Task: estimate the PBEsol+U result for LaNi₄Ag (#216).
Answer: theoretical band gap 0.00 eV

Task: estimate the GLLB-SC result for SrCaSi (#216).
Answer: theoretical smallest direct gap 1.434 eV